monoclinic Pd2Ni (space group C2/m, #12)
functional: hybrid DFT (HSE06)
calculated band gap: 0.00 eV

monoclinic CrBa2O4 (space group P21/c, #14)
functional: r²SCAN+U
B/G ratio: 2.25
speed of longitudinal sound waves: 4.39 km/s
transverse elastic wave velocity vt: 2.32 km/s
average sound velocity: 2.60 km/s
TD: 300 K
minimum lattice thermal conductivity: 0.76 W/m·K

monoclinic TlK2RbF6 (space group P21/c, #14)
functional: DFT (r2SCAN)
mean Bader atomic volume of rubidium: 26.3 Å3
mean Bader atomic volume of potassium: 20.4 Å3
mean Bader atomic volume of thallium: 15.2 Å3
mean Bader atomic volume of fluorine: 17.9 Å3

Mg3Pd2Ga2 (space group R-3m)
functional: DFT (r2SCAN)
mean Bader atomic volume of magnesium: 6.4 Å3
mean Bader atomic volume of palladium: 29.5 Å3
mean Bader atomic volume of gallium: 20.5 Å3

monoclinic BaVO6As (space group P21/c, #14)
functional: DFT (r2SCAN)
V NQCC (absolute value): 8.29 MHz
highest ν_NQR(V): 1.76 MHz
Vzz at the As nucleus: -7.40 ×10²¹ V/m²
EFG asymmetry (As): 0.76
As NQCC (absolute value): 55.6 MHz
highest ν_NQR(As): 30.4 MHz

orthorhombic Fe3Sb2O4Br4 (space group Cmce, #64)
functional: r²SCAN+U+rVV10
density ρ: 4.68 g/cm³

cubic Co3YC (space group Pm-3m, #221)
functional: DFT (r2SCAN)
mean Bader effective charge QB of Y: 1.58 e
mean Bader effective charge QB of Co: -0.06 e
mean Bader effective charge QB of C: -1.38 e

tetragonal Sn2AgPdLa (space group P4/nmm, #129), Mössbauer signal from 119Sn nuclei
functional: DFT (r2SCAN)
average Mössbauer isomer shift (IS) referenced to CaSnO3 or SnO2: 1.79 mm/s

tetragonal Ir5MoTa4 (space group P4/mmm, #123)
functional: DFT (r2SCAN)
Ta 5d PDOS per atom integrated over occupied states: 3.9
mean energy of the filled tantalum 5d states measured from the Fermi level: -2.91 eV
Mo 4d PDOS per atom integrated over occupied states: 5.2
mean energy of the filled molybdenum 4d states measured from the Fermi level: -2.96 eV
Ir 5d PDOS per atom integrated over occupied states: 7.9
mean energy of the filled iridium 5d states measured from the Fermi level: -3.40 eV

tetragonal MnLiKI4 (space group I-4, #82)
functional: r²SCAN+U+rVV10
effective mass of conduction electrons within the a–b plane: 1.7 m0
electron effective mass along c: 3.4 m0

Ba9Sr4Ca2 (space group P-3m1)
functional: DFT (r2SCAN)
atomic volume: 60.8 Å3/atom

trigonal PtTlRbF6 (space group P312, #149)
functional: r²SCAN shifted to the HSE06 gap
n∞: 1.59
optical permittivity ε_opt: 2.53
n(589 nm): 1.61
long-wavelength refractive-index anisotropy: 0.028
Δn at 589 nm: 0.030
Abbe number: 37

triclinic Ta4InBi3O16 (space group P1, #1)
functional: DFT (r2SCAN)
me* (DOS): 2.8 m0
conduction band effective density of states Nc at 300 K: 1.2e+20 cm⁻³
energy difference between the first and second conduction bands: 0.13 eV
valence-band hole effective mass: 2.8 m0
m*_DOS,h: 4.4 m0
effective density of states in the valence band at 300 K: 2.3e+20 cm⁻³

monoclinic GaNi2Y2 (space group C2/c, #15)
functional: DFT (r2SCAN)
unscreened plasma energy of the conduction electrons: 2.87 eV
minimum unscreened ħω_p over polarizations: 2.51 eV
lowest volume plasmon energy Ep: 13.93 eV
plasmonic FOM (−Re ε/Im ε) at 633 nm: 0.21
solar absorptivity of the opaque material: 40 %
light transmittance τv of a 10 nm layer: 27 %

monoclinic BeK2O2 (space group P21/c, #14)
functional: DFT (r2SCAN)
electron effective mass at 4° from the normal to the ab plane: 0.45 m0
electron effective mass along the b axis: 0.48 m0
electron effective mass at 4° from the a axis: 0.53 m0

hexagonal Sn3Gd5O (space group P63/mcm, #193)
functional: DFT (r2SCAN)
max. atomic-sphere spin moment ms: 7.31 Bohr magnetons
energy of the lowest competing magnetic order relative to the lowest altermagnetic order: -30 meV per magnetic atom

monoclinic Sn3ZnNa2 (space group Cm, #8)
functional: DFT (r2SCAN)
Zn–Sn nearest-neighbor distance: 2.70 Å
Na–Sn nearest-neighbor distance: 3.31 Å

trigonal CoMgF6 (space group P-31c, #163)
functional: r²SCAN+U
mean combined spin moment of each Co atom and the polarization it induces: 1 Bohr magnetons

monoclinic GaMnCuSe3 (space group Cm, #8)
functional: DFT (r2SCAN)
me* (DOS): 0.20 m0
conduction band effective density of states Nc at 300 K: 2.2e+18 cm⁻³
energy offset of the next same-spin conduction band: 0.71 eV
valence-band hole effective mass: 0.91 m0
m*_DOS,h: 3.0 m0
effective density of states in the valence band at 300 K: 1.3e+20 cm⁻³

tetragonal Ag3BaGe (space group I4mm, #107)
functional: DFT (r2SCAN)
11 component of the elastic stiffness tensor in Voigt notation: 105 GPa
12 component of the elastic stiffness tensor in Voigt notation: 21.1 GPa
13 component of the elastic stiffness tensor in Voigt notation: 46.6 GPa
33 component of the elastic stiffness tensor in Voigt notation: 83.7 GPa
44 component of the elastic stiffness tensor in Voigt notation: 16.6 GPa
66 component of the elastic stiffness tensor in Voigt notation: 6.9 GPa

tetragonal Al3AgZr12 (space group P4/mmm, #123)
functional: DFT (r2SCAN)
absorptive part of the interband relative permittivity at 0.5 eV: 73
absorptive part of the interband relative permittivity at 0.75 eV: 67
absorptive part of the interband relative permittivity at 1 eV: 53
absorptive part of the interband relative permittivity at 1.25 eV: 41
absorptive part of the interband relative permittivity at 1.5 eV: 33
absorptive part of the interband relative permittivity at 2 eV: 21

AgAuZn3 (space group Cmcm)
functional: DFT (r2SCAN)
unscreened plasma energy of the conduction electrons: 6.21 eV
minimum unscreened ħω_p over polarizations: 5.56 eV
lowest volume plasmon energy Ep: 8.47 eV
plasmonic FOM (−Re ε/Im ε) at 633 nm: 0.92
solar absorptivity of the opaque material: 24 %
light transmittance τv of a 10 nm layer: 19 %

monoclinic CuLa2S4 (space group P21/c, #14)
functional: DFT (r2SCAN)
pressure coefficient of the band gap dE_g/dP: -18.3 meV/GPa
calculated band-gap deformation potential dE_g/d ln V: 1.16 eV
calculated volume deformation potential of the minimum direct band gap: 1.33 eV
bulk modulus B: 63.7 GPa

NiPt (space group P-1)
functional: DFT (r2SCAN)
net magnetization: 0.62 Bohr magnetons per atom
measured: NiPt (disordered, Fm-3m): saturation moment per atom 0.25 μB (disordered, vibrating sample magnetometer)

cubic AgMg7 (space group Fm-3m, #225)
functional: DFT (r2SCAN)
Ag 4d projected DOS at the Fermi level (states/eV per Ag atom): 0.040

orthorhombic BiSnY2 (space group Cmcm, #63)
functional: r²SCAN+rVV10
absorptive part of the interband relative permittivity at 0.5 eV: 17
absorptive part of the interband relative permittivity at 0.75 eV: 18
absorptive part of the interband relative permittivity at 1 eV: 16
absorptive part of the interband relative permittivity at 1.25 eV: 16
absorptive part of the interband relative permittivity at 1.5 eV: 13
absorptive part of the interband relative permittivity at 2 eV: 15

KGaPH (space group P3m1)
functional: DFT (r2SCAN)
11 component of the elastic stiffness tensor in Voigt notation: 110 GPa
12 component of the elastic stiffness tensor in Voigt notation: 27.9 GPa
13 component of the elastic stiffness tensor in Voigt notation: 20.2 GPa
33 component of the elastic stiffness tensor in Voigt notation: 44.2 GPa
44 component of the elastic stiffness tensor in Voigt notation: 25.8 GPa
14 component of the elastic stiffness tensor in Voigt notation: -14.2 GPa

monoclinic FeTb2Si2 (space group C2/m, #12)
functional: DFT (r2SCAN)
Tb 5d projected DOS at the Fermi level (states/eV per Tb atom): 0.54
Fe 3d projected DOS at the Fermi level (states/eV per Fe atom): 0.72
Si 3p projected DOS at the Fermi level (states/eV per Si atom): 0.13

C10H10AuN2O2S8 (space group P21/c)
functional: r²SCAN+rVV10
absorptive part of the interband relative permittivity at 0.5 eV: 8.1
absorptive part of the interband relative permittivity at 0.75 eV: 0.33
absorptive part of the interband relative permittivity at 1 eV: 1.8
absorptive part of the interband relative permittivity at 1.25 eV: 0.66
absorptive part of the interband relative permittivity at 1.5 eV: 0.63
absorptive part of the interband relative permittivity at 2 eV: 4.2

triclinic TlPdS2O8 (space group P-1, #2)
functional: r²SCAN shifted to the HSE06 gap
refractive index n at 53° from [010] (λ = 589 nm): 2.06
refractive index n at 39° from [010] (λ = 589 nm): 2.19
refractive index at 589 nm in a direction 39° from the a axis: 2.23

triclinic Bi3B6O14 (space group P1, #1)
functional: DFT (r2SCAN)
B/G ratio: 1.43
speed of longitudinal sound waves: 4.73 km/s
transverse elastic wave velocity vt: 2.85 km/s
average sound velocity: 3.15 km/s
TD: 426 K
minimum lattice thermal conductivity: 1.2 W/m·K

hexagonal Rh9Y2B6 (space group P6/mmm, #191)
functional: DFT (r2SCAN)
11 component of the elastic stiffness tensor in Voigt notation: 350 GPa
12 component of the elastic stiffness tensor in Voigt notation: 154 GPa
13 component of the elastic stiffness tensor in Voigt notation: 129 GPa
33 component of the elastic stiffness tensor in Voigt notation: 457 GPa
44 component of the elastic stiffness tensor in Voigt notation: 103 GPa